Computed values

Formula, Space group, System, Functional, Result
(010) orthorhombic HfZr₂TiN₂ surface, Amm2, thickness t = 15.2 Å, optB88-vdW, work function 2.8 eV
NiSb2, Pnnm, "neutral Sb vacancy, 24-atom cell, Ni-rich", DFT-PBE, formation energy 1.4 eV